{"compound": "wurtzite Al0.67Sc0.33N with oxygen substituted on 12.5% of anion sites and a compensating cation-vacancy concentration of 4.17% of cation sites", "system": "stress-free, one Al30Sc16N42O6 SQS, most favourable unconstrained ferroelectric reversal path identified in a cell of 48 f.u.", "method": "r2SCAN+rVV10", "remark": "not checked against measurements", "ferroelectric switching barrier [meV per formula unit]": 67.0}